Formula & Space group & Case & Functional & Density of electronic states g(E) within roughly 0.4 eV on either side of the Fermi level [states/eV per atom] \\
\hline
SrGa2 & P6/mmm & neutral Ga vacancy, 24-atom cell & PBE & 0.438 \\